{"compound": "Sc2CuGa2(1 0 0)", "space_group": "P4/mbm, no. 127", "system": "d_slab = 12.9 Å", "method": "DFT-r2SCAN", "DOS within ~0.2 eV of E_F [states/eV per atom]": 0.717}
{"compound": "Ta2Co3Au2", "space_group": "R-3m", "system": "(0001) surface, 19.9 Å film", "method": "BEEF-vdW", "remark": "doubtful: the cells may be in different spin or electronic states, so their differences needn't come from the stated change", "DOS within ~0.2 eV of E_F [states/eV per atom]": 0.844}